| Crystal | Case | Functional | Remark | Initial-state ΔBE(O 1s) vs. the O mean in the defect-free film [eV] | Defect-induced initial-state shift in the O 1s binding energy of the same atom [eV] |
|---|---|---|---|---|---|
| low-density a-InGaZnO4 (ρ = 4.75 g/cm³) | O atom (bonded to 1 In, 1 Ga and 1 Zn; 3.81 Å from the defect) at an O vacancy (charge 0; the missing O was bonded to 3 In; nearest metals In at 1.9 Å, In at 2.0 Å, In at 3.0 Å, Zn at 3.3 Å and In at 3.6 Å) | r²SCAN | not checked against measurements; a learned potential made the glass; with the core hole its sign may differ | 0.37 | 0.03 |
| amorphous Ga-Zn oxide (Ga:Zn = 1:2) | O atom (bonded to 2 Ga and 2 Zn; 2.96 Å from the defect) at an O vacancy holding one H (charge +1; as H on metal; the missing O was bonded to 2 Ga and 2 Zn; nearest metals Ga at 1.7 Å, Zn at 2.5 Å, Zn at 2.7 Å, Zn at 3.4 Å and Ga at 3.6 Å) | r²SCAN | not checked against measurements; a learned potential made the glass; includes a lasting rearrangement of the glass; without the cell's charged background, about 0.2 eV higher per unit of positive charge; with the core hole its sign may differ | 0.75 | -0.12 |
| amorphous gallium-zinc oxide (2:1 Ga:Zn) | O atom (bonded to 3 Ga; 2.67 Å from the defect) at an O vacancy (charge 0; the missing O was bonded to 3 Ga; nearest metals Ga at 1.4 Å, Ga at 1.6 Å, Ga at 2.3 Å, Ga at 3.4 Å and Zn at 3.4 Å) | r²SCAN | not checked against measurements; a learned potential made the glass; with the core hole its sign may differ | -0.02 | 0.00 |
| amorphous In-Ga-Zn oxide (In:Ga:Zn = 1:3:2) | O atom (bonded to 1 In, 1 Ga and 1 Zn; 3.76 Å from the defect) at an O vacancy holding one H (charge +1; as H on metal; the missing O was bonded to 2 In, 1 Ga and 1 Zn; nearest metals In at 2.1 Å, In at 2.2 Å, Ga at 2.2 Å, Zn at 2.6 Å and Zn at 3.6 Å) | r²SCAN | not checked against measurements; a learned potential made the glass; without the cell's charged background, about 0.2 eV higher per unit of positive charge; with the core hole its sign may differ | -0.16 | -0.03 |